{"formula": "TcMgLa₂O₆", "sg": "C2/m", "xc": "r2SCAN shifted to the HSE06 gap", "refractive index at 589 nm (nearly perpendicular to the bc plane)": 2.18, "refractive index at 589 nm (at 12° from b)": 2.21, "refractive index at 589 nm (at 11° from c)": 2.24}
{"formula": "Rb₂Fr₃Br₅", "sg": "C2/m", "xc": "r2SCAN+rVV10", "volume [Å³ per atom]": 45.7}
{"formula": "AuPt₂Sr₂", "sg": "C2/c", "xc": "r²SCAN", "unscreened plasma energy of free electrons [eV]": 3.10, "least unscreened plasma energy over polarisations [eV]": 2.57, "lowest plasmon [eV]": 9.44, "sunlight absorbed by an opaque piece [%]": 51, "daylight through a 10 nm film [%]": 32, "width of hyperbolic range [eV]": 0.00}
{"formula": "RuSe₂", "sg": "C2/m", "case": "99Ru Mössbauer parameters", "xc": "r2SCAN+rVV10", "isomer shift against Ru metal (Ru) [mm/s]": -0.40, "quadrupole coupling (Ru) [mm/s]": 0.70, "field gradient Vzz (Ru) [×10²¹ V/m²]": 9.04, "field gradient's asymmetry (Ru)": 0.11}
{"formula": "Zr₆C₂N", "sg": "P3̄1m", "xc": "r²SCAN", "states at the Fermi level per eV per atom of its element (Zr 4d)": 0.83, "states at the Fermi level per eV per atom of its element (C 2p)": 0.14, "states at the Fermi level per eV per atom of its element (N 2p)": 0.095}
{"formula": "SnCuPt₃", "sg": "C2/c", "xc": "r²SCAN", "field gradient Vzz (Cu) [×10²¹ V/m²]": 2.11, "field gradient's asymmetry (Cu)": 0.86, "quadrupole coupling size (Cu) [MHz]": 11.2, "highest NQR line (Cu) [MHz]": 6.26, "field gradient Vzz (Sn) [×10²¹ V/m²]": -6.49, "field gradient's asymmetry (Sn)": 0.39}
{"formula": "Yb", "sg": "Fm3̄m", "experiment": "C11 18.6 GPa (single crystal), C12 10.4 GPa (single crystal), C44 17.7 GPa (single crystal)", "xc": "r²SCAN", "elastic constant (C11) [GPa]": 24.4, "elastic constant (C12) [GPa]": 19.3, "elastic constant (C44) [GPa]": 27.1}
{"formula": "Li₄K₂SbP", "sg": "Pmm2", "xc": "r2SCAN shifted to the HSE06 gap", "refractive index at 589 nm (along a)": 2.66, "refractive index at 589 nm (along b)": 2.94, "refractive index at 589 nm (along c)": 2.90}
{"formula": "CaCoGa3", "sg": "I4mm", "xc": "r²SCAN", "quadrupole coupling size (Co) [MHz]": 26.0, "highest NQR line (Co) [MHz]": 5.56}
{"formula": "In₂Sr₅P₆", "sg": "Pbam", "xc": "r2SCAN+rVV10", "elastic constant (C11) [GPa]": 113, "elastic constant (C12) [GPa]": 20.9, "elastic constant (C13) [GPa]": 25.3, "elastic constant (C22) [GPa]": 98.4, "elastic constant (C23) [GPa]": 33.2, "elastic constant (C33) [GPa]": 110}
{"formula": "Ho2Mo2C3", "sg": "C2/m", "xc": "r²SCAN", "electrons per atom (filled shells, Ho 5d)": 2.0, "electrons per atom (filled shells, Mo 4d)": 5.0, "band centre from the Fermi level (filled shells, Mo 4d) [eV]": -3.11, "electrons per atom (filled shells, C 2p)": 3.2, "band centre from the Fermi level (filled shells, C 2p) [eV]": -3.48}
{"formula": "RuCrV₄", "sg": "Cmmm", "xc": "r²SCAN", "nearest neighbours (V–Cr) [Å]": 2.54, "nearest neighbours (V–Ru) [Å]": 2.54}